Computed values

tetragonal InPd₁₄Mg [P4/mmm], neutral H in an interstitial position, cell size N_atoms = 32
functional: hybrid DFT (HSE06)
density of states within about 0.4 eV of the Fermi level: 0.750 states/eV per atom

orthorhombic ZnIr₆Ti₅ [Immm], (001)-oriented surface, 12.3 Å slab
functional: DFT-PBEsol
work function: 4.7 eV

Hf2TiSiC4 [P3m1]
functional: MACE-MPA-0 (machine-learned potential)
remark: doubtful: it relaxed to a cell whose proportions differ from the given one's by over 8%
volume: 14 Å³/atom

MgLa2MoO6 [R-3], neutral O vacancy, 30-atom cell, from the pure elements
functional: DFT-PBEsol
formation energy: 5.4 eV

rhombohedral Ni₆Fe [R3̄]
functional: DFT-PBEsol
density of states within about 0.2 eV of the Fermi level: 1.173 states/eV per atom
spin polarisation near the Fermi level: -70.91 %
largest spin moment on one atom: 2.750 μB

hexagonal CrHfAs [P6̄2m]
functional: HSE03
volume: 15 Å³/atom

Cu2CdGeSe2Te2 [C2]
functional: DFT (r2SCAN)
calculated widest gap near the Fermi level: 0.228 eV
calculated gap between filled and empty levels: 0.160 eV

MgPSe₃, sheet
functional: DFT (LDA)
ionization energy: 6.1 eV

tetragonal ZnCu₄Ca₂Ge₃ [P4̄m2], neutral C in an interstitial position, 30-atom supercell, referenced to the pure elements
functional: vdW-DF2
remark: doubtful: it includes the strain energy of another functional's geometry
formation energy: 3.1 eV

rhombohedral HgCd₄S₄Se [R3m], (112̄0)-oriented surface, 4.2 Å slab
functional: hybrid DFT (HSE06)
electron affinity: 3.6 eV

tetragonal LaMg₂Si₂ [P4/mmm], neutral interstitial Si, 40-atom supercell, referenced to the pure elements
functional: optB88-vdW
remark: doubtful: it includes the strain energy of another functional's geometry
formation energy: 2.7 eV

hexagonal Ti₄GeC₂Bi [P6̄m2], (112̄0)-oriented surface, 7.9 Å slab
functional: vdW-DF2
remark: doubtful
density of states within about 0.2 eV of the Fermi level: 0.650 states/eV per atom

Sc₃Sb₂Te, (010) film, approximately 12 Å thick, {110} in cubic notation
functional: HSE03
calculated band gap: 0.0 eV

monoclinic VScP₂O₈ [C2/m], neutral missing O atom (site 3 of 3), 36-atom supercell, referenced to the pure elements
functional: DFT (r2SCAN)
formation energy: 5.5 eV

tetragonal BaGeAs₂ [I4̄2d], (110)-oriented surface, 15.8 Å slab
functional: GAM
electron affinity: 2.9 eV

monoclinic CsAsH [C2/m], (010)-oriented surface, 5.6 Å slab
functional: MS0
remark: doubtful: it includes the strain energy of another functional's geometry
surface energy: 0.2 J/m2